Computed values

Na4B2O5 (C2/c) was studied in DFT-r2SCAN, where its crystal density equals 2.62 g/cc, its formation energy ΔEcp relative to the most competing phases equals -14 meV atom⁻¹ and its E_coh equals 5.07 eV/atom.